At the SOGGA level, a Ti substitutional on Cu (Ti_Cu) in L1₁-ordered PtCu (1 in 16) shows a DOS near EF (about ±0.4 eV) of 0.502 states/eV per atom. According to PBEsol, a neutral Ta vacancy (V_Ta) (site 3 of 3) in Ta5WC6 in C2/m (36-atom cell) has a DOS near EF (about ±0.4 eV) of 0.283 states/eV per atom. At the r2SCAN+rVV10 level, an Ag substitutional on Pd (Ag_Pd) in Pd6Cu2B in Fm-3m (1 in 24) (remark: doubtful) shows a DOS near EF (about ±0.4 eV) of 0.479 states/eV per atom. According to PBEsol, a neutral Ba vacancy (V_Ba) (5-fold site) in Ba5InAl5 in P-6m2 (33-atom cell) has a DOS near EF (about ±0.4 eV) of 0.698 states/eV per atom. At the HSE06 level, BaPd5 in P6/mmm shows a DOS near EF (about ±0.4 eV) of 0.632 states/eV per atom. According to BEEF-vdW, TaRe3S4Te4 in R3m has a DOS near EF (about ±0.4 eV) of 0.417 states/eV per atom. At the HSE06 level, Zr3Nb2MoN6 in P-6m2 shows a DOS near EF (about ±0.4 eV) of 0.343 states/eV per atom. According to HSE06, YAg6Al4 in P-6m2 has a DOS near EF (about ±0.4 eV) of 0.294 states/eV per atom. At the HSE06 level, La2Ir5B4 in Fmmm shows a DOS near EF (about ±0.4 eV) of 0.209 states/eV per atom. At the r2SCAN level, CaPb3Cu4As4F4 in I4mm shows a DOS near EF (about ±0.4 eV) of 0.346 states/eV per atom and a formation energy referenced to the P4/nmm phases of CaCuAsF and PbCuAsF of -1.453 meV/atom. According to HSE06, ZrCr2Al4 in I4/mmm (remark: doubtful: the cells may differ in a second way, such as a distortion that only some of them made, so their differences needn't come from the stated change) has a DOS near EF (about ±0.4 eV) of 0.445 states/eV per atom. At the HSE06 level, a neutral Ga vacancy (V_Ga) (4-fold site) in Ba2CuGa3Al4 in P-4m2 (30-atom cell) shows a DOS near EF (about ±0.4 eV) of 0.330 states/eV per atom.